Co_6 on clean rutile TiO2(110), lowest form found, unreacted with the surface
functional: r2SCAN+rVV10
remark: this method missed its lab check; depends on the slab's thickness
binding energy per atom relative to free atoms (positive = bound): 3.35 eV

supported Nb_3 cluster on Mo(110) with a half-monolayer (2×1) adlayer of O in 3-fold hollows, lowest form found, including any reaction with the surface
functional: DFT (PBEsol)
remark: the same calculation in r2SCAN+rVV10 missed its lab check; it reacts with the surface, and a lower structure may well be missing; the program warned about an electronic state
binding energy per atom relative to free atoms (positive = bound): 7.66 eV

6-atom antimony cluster adsorbed on the α-cristobalite SiO2(101) surface bearing 2.4 trimethylsiloxy and 2.4 OH groups per nm², lowest form found, unreacted with the surface
functional: DFT (PBEsol)
remark: the same calculation in r2SCAN+rVV10 missed its lab check; may include a change of the surface itself
binding energy per atom relative to free atoms (positive = bound): 2.60 eV
fragmentation energy into adsorbed clusters of 4 and 2 atoms: 1.42 eV
fragmentation energy into adsorbed clusters of 3 and 3 atoms: 3.13 eV

Pt cluster of 4 atoms on β-Si3N4(10-10) carrying 4.5 NH2/nm² and 4.5 NH/nm², lowest form found, unreacted with the surface
functional: rev-vdW-DF2
remark: the same calculation in r2SCAN+rVV10 missed its lab check; rests on an intact structure that is metastable against reacting with the surface; the program warned about an electronic state
binding energy per atom relative to free atoms (positive = bound): 4.07 eV

Co_3 adsorbed on Si(100)-(2×1) with every dimer terminated as OH–Si–Si–H and all OH ends on the same side of the row, lowest form found, including any reaction with the surface
functional: r2SCAN+rVV10
remark: this method missed its lab check; may include a change of the surface itself; an atom lies within the surface; the lowest form lies wholly beneath the top layer; it reacts with the surface, and a lower structure may well be missing
binding energy per atom relative to free atoms (positive = bound): 3.70 eV

Sn2 adsorbed on clean wurtzite ZnO(10-10), lowest form found, unreacted with the surface
functional: rev-vdW-DF2
remark: the same calculation in r2SCAN+rVV10 missed its lab check; the program warned about an electronic state
binding energy per atom relative to free atoms (positive = bound): 2.92 eV

manganese cluster (n = 4) on a bare InP(110) substrate, lowest form found, unreacted with the surface
functional: HSE06+D3(BJ)//r2SCAN+rVV10
remark: the same calculation in r2SCAN+rVV10 missed its lab check; an atom lies within the surface; rests on an intact structure that is metastable against reacting with the surface; its magnetic state differs between methods
binding energy per atom relative to free atoms (positive = bound): 2.55 eV

Sn_3 on the Ru(0001) surface with θ_H = 1 ML in fcc hollows, lowest form found, unreacted with the surface
functional: RPBE
remark: the same calculation in r2SCAN+rVV10 missed its lab check; a cluster reacted with the surface in this method
binding energy per atom relative to free atoms (positive = bound): 2.79 eV